compound; space group; functional; density of states at the Fermi energy [per eV per atom]
YAuGa2; Cmcm; r2SCAN; 0.34